Compound; System; Method; Remark; Shortest N···N distance across the vacancy site [Å]
Ti vacancy in a stack of monoclinic ZrO2(010) between TiN(001) electrodes; electrode termination layer at interface 1, bonded to 5 N and 1 O atoms, sheet density 9.2×10¹³/cm²; r2SCAN; one site in one model; 2.93